{"compound": "RuAl (ruthenium monoaluminide)", "space_group": "Pm-3m, no. 221", "system": "isolated 3.13 nm thick (100) slab, 21 atomic layers, Al-terminated on both sides, T = 300 K, transport along [011]", "method": "r2SCAN meta-GGA", "remark": "not checked against measurements", "width-normalized ballistic conductance at ΔEF = -0.2 eV [G₀/nm]": 53.6, "width-normalized ballistic conductance at ΔEF = -0.1 eV [G₀/nm]": 49.4, "width-normalized ballistic conductance at ΔEF = +0.1 eV [G₀/nm]": 41.2, "width-normalized ballistic conductance at ΔEF = +0.2 eV [G₀/nm]": 35.6}
{"compound": "Os (osmium)", "space_group": "P63/mmc, no. 194", "system": "isolated 0.65 nm thick (0001) slab, conduction along [11-20] at 300 K, 3 atomic planes thick", "method": "r2SCAN meta-GGA", "remark": "not checked against measurements", "ballistic conductance per unit width [G₀/nm]": 12.3, "G_ballistic/A [×10¹⁵ S/m²]": 1.47, "Sharvin conductance per unit area relative to the bulk value": 1.25, "bulk-normalized conductivity (CRTA, same τ as bulk)": 1.09}
{"compound": "ZrN (zirconium(III) nitride)", "space_group": "Fm-3m, no. 225", "system": "isolated 1.19 nm thick (111) slab, 9 atomic layers, Zr-terminated on both sides, T = 300 K, transport along [10-1]", "method": "r2SCAN meta-GGA", "remark": "not checked against measurements; magnetic here, unlike the bulk, perhaps spuriously", "ballistic conductance per unit width [G₀/nm]": 8.93, "G_ballistic/A [×10¹⁵ S/m²]": 0.581, "Sharvin conductance per unit area relative to the bulk value": 0.515, "bulk-normalized conductivity (CRTA, same τ as bulk)": 0.213, "majority-spin ballistic conductance fraction G_maj/(G_maj + G_min) [%]": 36}
{"compound": "Al3Sc (scandium trialuminide)", "space_group": "Pm-3m, no. 221", "system": "isolated 0.71 nm thick (111) slab, 3 atomic layers thick, top surface covered by an ordered chlorine overlayer at 3.5 atoms nm⁻², T = 300 K, current ∥ [1-21]", "method": "r2SCAN meta-GGA", "remark": "not checked against measurements", "width-normalized ballistic conductance at ΔEF = -0.2 eV [G₀/nm]": 3.05, "width-normalized ballistic conductance at ΔEF = -0.1 eV [G₀/nm]": 2.39, "width-normalized ballistic conductance at ΔEF = +0.1 eV [G₀/nm]": 3.38, "width-normalized ballistic conductance at ΔEF = +0.2 eV [G₀/nm]": 3.52}
{"compound": "NiAl", "space_group": "Pm-3m", "system": "free-standing 3.04 nm thick (110) film, 15 atomic layers, with 8.6 N atoms/nm² adsorbed in an ordered layer on the top face, 300 K, current along [1-10]", "method": "PBEsol on rescaled r2SCAN geometries", "remark": "not checked against measurements", "ballistic conductance per unit width [G₀/nm]": 23.9, "G_ballistic/A [×10¹⁵ S/m²]": 0.609, "Sharvin conductance per unit area relative to the bulk value": 0.590, "bulk-normalized conductivity (CRTA, same τ as bulk)": 0.417, "ballistic conductance relative to the clean film along the same crystal direction": 0.671}
{"compound": "MoSi2 (moly disilicide)", "space_group": "I4/mmm, no. 139", "system": "isolated 1.36 nm thick (110) slab, conduction along [1-10] at 300 K, 6 atomic planes thick", "method": "PBEsol on rescaled r2SCAN geometries", "remark": "not checked against measurements", "width-normalized ballistic conductance at ΔEF = -0.2 eV [G₀/nm]": 5.20, "width-normalized ballistic conductance at ΔEF = -0.1 eV [G₀/nm]": 4.55, "width-normalized ballistic conductance at ΔEF = +0.1 eV [G₀/nm]": 8.19, "width-normalized ballistic conductance at ΔEF = +0.2 eV [G₀/nm]": 8.99}
{"compound": "CoSi2 (cobalt disilicide)", "space_group": "Fm-3m, no. 225", "system": "isolated 1.24 nm thick (100) slab, thickness 9 atomic layers, two Si-terminated surfaces, plus an ordered top-side H adlayer, areal density 7.1 at./nm², T = 300 K, I ∥ [011]", "method": "RPBE on rescaled r2SCAN geometries", "remark": "not checked against measurements", "width-normalized ballistic conductance at ΔEF = -0.2 eV [G₀/nm]": 13.2, "width-normalized ballistic conductance at ΔEF = -0.1 eV [G₀/nm]": 13.1, "width-normalized ballistic conductance at ΔEF = +0.1 eV [G₀/nm]": 11.5, "width-normalized ballistic conductance at ΔEF = +0.2 eV [G₀/nm]": 10.8}
{"compound": "NiSi2 (nickel disilicide)", "space_group": "Fm-3m, no. 225", "system": "isolated 0.62 nm thick (111) slab, 6 atomic layers, Si termination top and bottom, bulk-truncated d12(Si–Ni) = 0.78 Å, ordered N adatoms (8 nm⁻²) on the top face only, 300 K, I ∥ [1-21]", "method": "RPBE on rescaled r2SCAN geometries", "remark": "not checked against measurements", "ballistic conductance per unit width [G₀/nm]": 4.34, "G_ballistic/A [×10¹⁵ S/m²]": 0.532, "Sharvin conductance per unit area relative to the bulk value": 0.857, "bulk-normalized conductivity (CRTA, same τ as bulk)": 0.637}